Computed values

1. α-Al2O3, Zr at the Al position next to Y at the Al position, charge -1, spin 1, about C1 symmetry, nucleus: Al with 6 O at 1.74 to 2.04 Å, 3.31 Å from the atom with the most spin: HSE aluminum-27 nuclear quadrupole coupling eQV_zz/h -10.9 MHz, nuclear quadrupole coupling asymmetry η 0.24, site spin magnetisation (Voronoi-cell integration) 0.005 electrons, spin-up minus spin-down s occupation in the atom's PAW sphere 0.003 electrons, integrated p spin density inside the atomic PAW sphere 0.002 electrons, integrated d spin density inside the atomic PAW sphere 0.001 electrons
2. AlN, Si at the Al position next to Mg at the Al position, charge +1, spin 1/2, about C1 symmetry, nucleus: Al with 4 N at 1.87 to 1.91 Å, 1.91 Å from the atom with the most spin: DD-PBE0 on HSE06 geometries aluminum-27 nuclear quadrupole coupling eQV_zz/h 5.83 MHz, site spin magnetisation (Voronoi-cell integration) -0.004 electrons